Calculated properties

When tetragonal Pd$_9$Sc$_2$Ti (space group P4/mmm, No. 123) is calculated with DFT (r2SCAN), the N(E$_F$) is 0.48 per eV per atom.